Computed values

Within PET-MAD-S 1.6+D3(BJ) (machine-learned potential), Al2Ga2P2AsSb in Pmm2 is found to have a polycrystalline P-wave velocity of 5.448 km s⁻¹, a transverse wave speed c_T in a polycrystalline solid of 3.107 km s⁻¹ and a θ_D from the mean sound velocity of 363.3 K.